Task: estimate the DFT-r2SCAN result for an ordered Sc0.6In0.4N(1 1 0) slab (space group #12) (film 9.1 angstroms in thickness).
Answer: surface formation energy 2.37 J/m2